Computed values

crystal  symmetry  case  theory  result
TaW$_{5}$Mo  No. 42  -  DFT-PBEsol  minimum optical phonon frequency ω$_{min}$ at the Γ point (imaginary modes negative) 54.23 cm⁻¹
TiRu$_{4}$In  No. 216  -  hybrid DFT (HSE06)  minimum optical phonon frequency ω$_{min}$ at the Γ point (imaginary modes negative) -95.54 cm⁻¹
NbNaTe2  P-6m2  -  vdW-DF-cx  minimum optical phonon frequency ω$_{min}$ at the Γ point (imaginary modes negative) 114.1 cm⁻¹
LiLaTe$_{2}$  No. 166  -  MACE-MPA-0+D3(BJ) (machine-learned potential)  minimum optical phonon frequency ω$_{min}$ at the Γ point (imaginary modes negative) 91.32 cm⁻¹
Ga$_{2}$GeN  No. 194  -  MACE-MPA-0 (machine-learned potential)  minimum optical phonon frequency ω$_{min}$ at the Γ point (imaginary modes negative) -95.19 cm⁻¹
GeSiO$_{3}$  No. 13  -  DFT-PBEsol  minimum optical phonon frequency ω$_{min}$ at the Γ point (imaginary modes negative) 35.23 cm⁻¹; average high-frequency dielectric constant 3.481; direction-averaged n(0) 1.866
Cu$_{3}$Ag$_{3}$Sn$_{2}$Bi$_{2}$  No. 6  -  PET-OMat-S (machine-learned potential)  minimum optical phonon frequency ω$_{min}$ at the Γ point (imaginary modes negative) 14.32 cm⁻¹
KYFeCl$_{6}$  No. 149  -  PET-OMat-S (machine-learned potential)  minimum optical phonon frequency ω$_{min}$ at the Γ point (imaginary modes negative) 54.50 cm⁻¹
NbCo$_{2}$Si  No. 225  -  DFT-PBEsol  minimum optical phonon frequency ω$_{min}$ at the Γ point (imaginary modes negative) 109.3 cm⁻¹; 589 nm reflectivity 53.51 %; refractive index at 589 nm 5.013; 589 nm extinction coefficient 2.642; refractive index at 193 nm 1.749; 193 nm extinction coefficient 2.450
CoIr$_{2}$Ge$_{4}$  No. 12  -  MACE-MPA-0 (machine-learned potential)  minimum optical phonon frequency ω$_{min}$ at the Γ point (imaginary modes negative) 76.28 cm⁻¹
AgCuHgGeTe$_{4}$  No. 82  -  PET-OMAD-S (machine-learned potential)  minimum optical phonon frequency ω$_{min}$ at the Γ point (imaginary modes negative) 27.14 cm⁻¹
La$_{2}$CoN$_{3}$  No. 71  -  DFT-PBEsol  minimum optical phonon frequency ω$_{min}$ at the Γ point (imaginary modes negative) 115.4 cm⁻¹
In$_{3}$GaP$_{4}$  No. 38  +2.25% biaxial strain in the (001) plane, other dimensions held  PET-OMat-S (machine-learned potential)  minimum optical phonon frequency ω$_{min}$ at the Γ point (imaginary modes negative) 54.79 cm⁻¹
Cu3SbTe4  P-43m  -  MACE-MPA-0 (machine-learned potential)  minimum optical phonon frequency ω$_{min}$ at the Γ point (imaginary modes negative) 43.80 cm⁻¹
Ca$_{8}$Rh  No. 225  -  DFT-PBEsol  minimum optical phonon frequency ω$_{min}$ at the Γ point (imaginary modes negative) 62.59 cm⁻¹
Al3MoC4  R-3m  -  DFT-PBEsol  minimum optical phonon frequency ω$_{min}$ at the Γ point (imaginary modes negative) 103.7 cm⁻¹